{"compound": "SiH3(NMe2) adsorbed on bare Ge(111), with adatoms and rest atoms (2×2)", "system": "adsorbed as the whole molecule, 0.60 per square nanometre", "method": "r2SCAN+rVV10", "shortest adsorbate–surface N–Ge distance [angstrom]": 2.29, "largest change in Si-N bond length on adsorption [angstrom]": 0.062, "largest change in C-N bond length on adsorption [angstrom]": 0.024, "largest change in Si-H bond length on adsorption [angstrom]": -0.010}